Formula  Case  Functional  Remark  Result
Cu(111) (clean surface)  ordered monolayer of the thiol C4H10S (R-SH → RS* + ½ H2, R = butyl), 3.64 molecules per nm², 1 per cell  optB88-vdW on rev-vdW-DF2 geometries  this kind of calculation missed its lab check; without the metal adatoms that real thiolates bind; such changes were mostly too negative; noisy by about 0.05 eV  WF shift vs. uncoated substrate -0.95 eV
anatase-type TiO₂ with a clean exposed (101) plane  ordered monolayer of the thiol C4H10S (R-SH → RS* + H*, R = butyl, H* on a surface anion), 2.58 molecules per nm², 1 per cell  optB88-vdW on rev-vdW-DF2 geometries  this kind of calculation missed its lab check; such changes were mostly too negative; protons moved, so the layer isn't quite the equation's product  work function shift ΔΦ on coating (vacuum-level step, excluding band bending) -1.34 eV
bare Mo(110)  ordered monolayer of the amine C10H6F17N (R-NH2 → RNH2*, R = 1H,1H,2H,2H-perfluorodecyl), 3.58 molecules per nm², 1 per cell  optB88-vdW on rev-vdW-DF2 geometries  this kind of calculation missed its lab check; such changes were mostly too negative; noisy by about 0.05 eV  WF shift vs. uncoated substrate -1.16 eV
pristine Cu₂O(111)  ordered monolayer of the thiol C11H24S (R-SH → RS* + H*, R = undecyl, H* on a surface anion), 3.23 molecules per nm², 1 per cell  BEEF-vdW on rev-vdW-DF2 geometries  this kind of calculation missed its lab check; such changes were mostly too negative; a non-stoichiometric surface may be more stable; includes a rearrangement of the surface  work function shift ΔΦ on coating (vacuum-level step, excluding band bending) -1.29 eV
Si(100)-(2×1), with one H on each dimer atom  ordered monolayer of the alkyne C6H10 (Si-H* + R-C≡CH → Si-CH=CHR*, R = butyl), 3.38 molecules per nm², 2 per cell  optB88-vdW on rev-vdW-DF2 geometries  this kind of calculation missed its lab check; such changes were mostly too negative  work function shift ΔΦ on coating (vacuum-level step, excluding band bending) -0.88 eV
hydroxylated α-Al2O3(0001), with 15.3 bridging OH per nm²  ordered monolayer of the aminosilane C22H49NSi (O-H* + R-SiMe2(NMe2) → O-SiMe2R* + HNMe2, R = octadecyl), 2.56 molecules per nm², 2 per cell  BEEF-vdW on rev-vdW-DF2 geometries  this kind of calculation missed its lab check; such changes were mostly too negative  work function shift ΔΦ on coating (vacuum-level step, excluding band bending) 0.40 eV
bare rutile SnO2(110)  ordered monolayer of the thiol C8H18S (R-SH → RS* + H*, R = octyl, H* on a surface anion), 2.33 molecules per nm², 1 per cell  BEEF-vdW on rev-vdW-DF2 geometries  this kind of calculation missed its lab check; sensitive to the slab's thickness; such changes were mostly too negative  work function shift ΔΦ on coating (vacuum-level step, excluding band bending) -1.29 eV
4H-SiC(0001), with one OH on each top Si atom  ordered monolayer of the silanetriol C12H28O3Si (O-H* + R-Si(OH)3 → O-Si(OH)2R* + H2O, R = dodecyl), 4.07 molecules per nm², 1 per cell  optB88-vdW on rev-vdW-DF2 geometries  this kind of calculation missed its lab check; on the hexagonally stacked one of this polytype's two terraces; such changes were mostly too negative; the silanes aren't cross-linked  work function shift ΔΦ on coating (vacuum-level step, excluding band bending) 0.38 eV